Tl2Cu(SeO4)2·6H2O (P21/c): calculated and measured properties

### Density
| source | value | notes |
|---|---|---|
| r2SCAN+U | 4.05 g/cm³ | calculated |
| DFT (r2SCAN) | 4.04 g/cm³ | calculated |
| lab | 3.94 g/cm³ | monoclinic, single crystal |